ωB97M-V/SMD//B3LYP-D4 predicts that Ga–O bond cleavage in the gallium silicate cluster model [Ga(OH)3–OSi(OH)3]⁻ by aqueous H3PO4 (3 added explicit waters, c(etchant) = 1 mol/L, via initial addition of the new group to the metal) (remark: this method missed its lab check; includes the metal's uptake of water; the metal may hold too few waters; forms with a further bridge, which can be much lower, were left out) has a Gibbs energy of the first intermediate relative to the separated reactants (with the bond whole and a new group other than water on the metal, 25 °C) of -44.6 kJ/mol and a Gibbs energy of the product complex relative to the separated reactants (25 °C) of -29.7 kJ/mol.

LC-ωPBE-D3(BJ)/SMD//B3LYP-D4 predicts that the cleavage of the Si–O bond in Si(OH)2F-OH by aqueous H3PO4 (3 additional explicit water molecules, 1 M etchant, associative mechanism) (remark: this method missed its lab check) has a Gibbs energy of the first intermediate relative to the separated reactants (adduct, 25 °C) of 21.0 kJ/mol.

r2SCAN-D4/SMD//B3LYP-D4 gives the SiH3-SnH3 + HO2⁻ reaction in aqueous solution (Si–Sn bond oxidation, SiGeSn cluster model) (stepwise oxidative pathway, 1 M etchant, 3 added explicit waters) (remark: this method missed its lab check) a Gibbs energy of the first intermediate relative to the separated reactants (adduct, 25 °C) of 14.5 kJ/mol, a Gibbs energy of the second intermediate relative to the separated reactants (with the bond broken and a new group on the center, 25 °C) of -8.8 kJ/mol and a Gibbs energy of the third transition state relative to the separated reactants (Sn-O forms and O-O breaks, 25 °C) of 0.4 kJ/mol.

PBE0-D3(BJ)/SMD//B3LYP-D4 predicts that the aqueous cleavage of the Si-P bond of SiF3-PH2 (a cluster model of phosphorus-doped silicon) by water (3 further explicit waters, in pure water, associative path) (remark: this method missed its lab check) has a Gibbs energy of the first intermediate relative to the separated reactants (adduct, 25 °C) of 13.0 kJ/mol, a Gibbs energy of the second intermediate relative to the separated reactants (adduct, 25 °C) of 10.0 kJ/mol, a Gibbs energy of the third transition state relative to the separated reactants (2 H transfers, 25 °C) of 34.7 kJ/mol, a Gibbs energy of the third intermediate relative to the separated reactants (adduct, 25 °C) of 9.0 kJ/mol, a Gibbs energy of the fourth intermediate relative to the separated reactants (adduct, 25 °C) of -22.3 kJ/mol and a Gibbs energy of the fifth transition state relative to the separated reactants (Si-P breaks and H transfer, 25 °C) of -14.3 kJ/mol.